According to DFT (r2SCAN), Tc₂TaHf (Fm3̄m) has an average atomic basin volume of hafnium from Bader analysis of 12.7 Å^3, an average atomic basin volume of tantalum from Bader analysis of 14.7 Å^3 and an average atomic basin volume of technetium from Bader analysis of 19.3 Å^3.
At the DFT (r2SCAN) level, V₂BaO₆ (C2/m) shows an average atomic basin volume of barium from Bader analysis of 24.1 Å^3, an average atomic basin volume of vanadium from Bader analysis of 6.7 Å^3 and an average atomic basin volume of oxygen from Bader analysis of 14.3 Å^3.
At the DFT (r2SCAN) level, RhSrP (P2₁3) shows an interband imaginary permittivity ε″ at 3 eV of 11 and an interband imaginary permittivity ε″ at 5 eV of 5.9.
According to DFT (r2SCAN), CuPd₆Se₂ (Fmmm) has a DOS(E_F) of 0.38 per eV per atom.
At the DFT (r2SCAN) level, alpha-KB₃H₈ shows a shortest B–H bond length of 1.20 Å and a shortest K–H bond length of 2.76 Å.
At the r²SCAN+rVV10 level, C12H17ClN2OS (P-1) shows a modulus of rigidity (G) of 4.5 GPa, an E of 12.0 GPa, a lateral contraction ratio ν of 0.33, a density of 1.44 g cm⁻³, an inverse volume compressibility of 11.4 GPa and a universal anisotropy index (5G_V/G_R + K_V/K_R − 6) of 6.4.
According to DFT (r2SCAN), Nb₇Ta₄ (P1̄) has a K_0 of 185 GPa.
According to DFT (r2SCAN), Ni₁₃Y₄C₄ (Cmmm) has a DOS(E_F) of 0.44 per eV per atom.
At the r²SCAN+rVV10 level, RhGe₂Te₂Se₂ (C2/m) shows an average atomic basin volume of rhodium from Bader analysis of 17.8 Å^3, an average atomic basin volume of germanium from Bader analysis of 17.6 Å^3, an average atomic basin volume of tellurium from Bader analysis of 29.4 Å^3 and an average atomic basin volume of selenium from Bader analysis of 28.3 Å^3.
According to DFT (r2SCAN), SnTi₃Hf₂ (Fmmm) has a nearest-neighbour Ti–Ti distance of 2.67 Å, a shortest Ti–Sn bond length of 2.79 Å and a nearest-neighbour Hf–Hf distance of 2.92 Å.
According to DFT (r2SCAN), Sc4ZrZn (P4/mmm) has an occupation n_3d per Sc atom of 1.9, a DOS-weighted average of E − E_F over occupied Sc 3d states of -1.02 eV, an occupation n_4d per Zr atom of 3.3, a DOS-weighted average of E − E_F over occupied Zr 4d states of -1.09 eV, an occupation n_3d per Zn atom of 9.9 and a DOS-weighted average of E − E_F over occupied Zn 3d states of -7.23 eV.
At the r²SCAN+rVV10 level, the 121Sb Mössbauer parameters of SrSb₂F₁₂ (C2) shows an isomeric shift of Sb referred to InSb of 9.80 mm/s, an antimony nuclear quadrupole coupling e²Qq of -2.23 mm/s, a V_zz(Sb) of 5.08 ×10²¹ V/m² and an antimony electric field gradient (EFG) asymmetry parameter of 0.25.